DFT results

PBEsol, with HSE06's band energies run on B3 BeS finished: ambipolar mobility = 226 cm²/(V s)
OFR2 run on Hf3TaFe4 in P4/mmm finished: volume = 14.8 Å³/atom
r2SCAN run on trigonal NaSc2S3(10-12) slab in P-3m1 finished: work function = 3.11 eV
r2SCAN run on tetragonal Ag2CdSnTe4 in I-42m finished: volume = 34.0 Å³/atom
r2SCAN run on hexagonal Gd6FeBi2 in P-62m finished: shear modulus = 30 GPa, Young's modulus = 76 GPa
r²SCAN+DMFT at 600 K with U = 6 eV, J = 0.45 eV and a fixed double counting, paramagnetic, with an assumed rate for phonons run on orthorhombic La3Mn4Sn4 in Immm, u: 6.0, j: 0.45, double counting: fixed, bands: r2scan, kelvin: 600 finished: paramagnet's resistivity at 600 K by DMFT = 284 μΩ cm, paramagnet's Seebeck coefficient at 600 K by DMFT = -13.3 μV/K
r2SCAN run on CuZn2AlTe4 in I-42m finished: static dielectric constant = 10.4
r²SCAN+rVV10 run on Mg4HgS5 in R3m, (11-23) surface finished: surface energy = 0.77 J/m2
r²SCAN+rVV10, from the Fermi surface run on tetragonal Pd8Te in I4/mmm finished: mean plasma frequency = 4.38 eV
r2SCAN run on SiS in Pnma finished: shear modulus = 26 GPa, Young's modulus = 59 GPa
the Boltzmann equation for a metal (on r²SCAN's electron-phonon coupling, with PBEsol's spin-orbit correction) run on tetragonal HfGeSe in P4/nmm finished: mean free path of electrons at 300 K in r2SCAN, with any correction for spin-orbit coupling = 23.5 nm, phonon-limited resistivity at 300 K in r2SCAN, with any correction for spin-orbit coupling = 26.75 μΩ cm, resistivity at 300 K of a square wire 8 nm wide in r2SCAN, with any correction for spin-orbit coupling = 83.7 μΩ cm, Drude lifetime of the electrons at 300 K in r2SCAN, with any correction for spin-orbit coupling = 37.2 fs, ratio of the highest to the lowest resistivity by direction in r2SCAN, with any correction for spin-orbit coupling = 5.55, phonon-limited resistivity at 300 K along the best direction in r2SCAN, with any correction for spin-orbit coupling = 19.44 μΩ cm
r²SCAN, without spin-orbit coupling, over all directions run on BaMgO2 in P3121 finished: mean electron effective mass = 0.47 m_e